Calculated properties

Calculations on strontium gallium hydride (SrGaH5) in Pnma with the study of doping limits (r2SCAN, against HSE06's band edges) yield an n-type doping limit below the conduction band minimum of 0.80 eV and a p-type Fermi-level pinning energy above the valence-band maximum of 2.39 eV.